At the DD-r²SCAN level, a substitutional Ag impurity in silicon-I (lowest-energy configuration for each charge state) (remark: the spin is unsure) shows an ε(1-/2-) − E_v of 1.10 eV, a dε(-1/-2)/dP, referenced to the VBM of 5 meV/GPa and a pressure derivative of the (-1/-2) level depth below the conduction-band minimum of -22 meV/GPa.
According to DD-RSH-CAM, Fe replacing Mo in 2H-molybdenum disulphide (remark: less sure for a partly filled d or f shell; this method missed its lab check) has an ε(0/1-) − E_v of 0.48 eV, an E_c − ε(0/1-) of 0.98 eV, an ε(1-/2-) − E_v of 1.03 eV and an E_c − ε(1-/2-) of 0.44 eV.
At the r²SCAN with HSE06 band edges level, Er on Si's site in 3C-SiC (F-43m) (remark: this method missed its lab check; 4f levels left out) shows an ε(1+/0) − E_v of 0.50 eV, an E_c − ε(1+/0) of 1.72 eV, an ε(0/1-) − E_v of 1.09 eV and an E_c − ε(0/1-) of 1.14 eV. Experiment gives SiC (6H, P63mc) a defect level above the valence band of 0.78 eV (for Er, donor, DLTS).
At the DD-RSH-CAM level, As replacing N in monoclinic ordered Ga₀.₁₂₅Al₀.₈₇₅N (Cm) (chemically ordered alloy, host site 2a with 3 Al/1 Ga coordination, d_avg = 1.91 Å) (remark: an unsure finite-size correction) shows an ε(6+/1+) − E_v of 0.87 eV and an E_c − ε(6+/1+) of 5.12 eV.